180° wall with an (010) wall plane in the polar o-phase (Pca2_1) of ZrO₂, -1% biaxial strain across the polar axis, wall with polar layers in register and the tetragonal pattern reversed (locally Pbca)
functional: LDA on r²SCAN+rVV10 geometries
remark: not checked against measurements
EDW: -40.6 mJ/m²
DW motion barrier, whole wall one step, O crossing the cation plane: 189.9 mJ/m²